When C7H2BrF4NO in P-1 is calculated with r2SCAN+rVV10 shifted to the HSE06 gap, the long-wavelength index of refraction is 1.85, the optical permittivity ε_opt is 3.43, the index of refraction at 589 nm is 1.94, the birefringence in the long-wavelength limit is 0.719, the birefringence at 589 nm is 0.876 and the absorption threshold for vertical transitions at α = 1 μm⁻¹ is 3.81 eV.
We ran r2SCAN+rVV10 on MgGaTe3 in P21/m and found that its Ga 4s partial density of states at the Fermi level per eV per Ga atom is 0.11, its Ga 4p partial density of states at the Fermi level per eV per Ga atom is 0.082, its Te 5s partial density of states at the Fermi level per eV per Te atom is 0.011 and its Te 5p partial density of states at the Fermi level per eV per Te atom is 0.18.
When TaPtAl in I4mm is calculated with r2SCAN meta-GGA, the width of the photon-energy range with hyperbolic dispersion is 0.00 eV and the avg. Im ε_inter for λ from 800 to 2500 nm is 27.
We ran r2SCAN+rVV10 on FrKS in P4/nmm and found that its ab-plane hole mass is 2.0 m0 and its effective mass of holes in the c direction is 3.5 m0.
When LaMg4Zn2 in Cmmm is calculated with r2SCAN meta-GGA, the average QTAIM charge of La is 1.36 e, the average QTAIM charge of Mg is 0.79 e and the average QTAIM charge of Zn is -2.26 e.
When Zr2Ta4Sn3C3 in C2/c is calculated with r2SCAN meta-GGA, the density of states at the Fermi level with spin-orbit coupling is 0.53 per eV per atom.
When In2Nb3S6 in R32 is calculated with r2SCAN+rVV10, the bulk resistivity times mean free path along the axis where the product is largest is 480 ×10⁻¹⁶ Ω m².
When Li3ErY2Se6 in C2/m is calculated with r2SCAN meta-GGA, the hole effective mass perpendicular to the ab plane is 0.36 m0, the m*h,a is 1.9 m0 and the hole effective mass along b is 1.9 m0.